DFT results

crystal; space group; theory; calculated E_gap [eV]
BeCoRhO4; P4122; r²SCAN; 1.08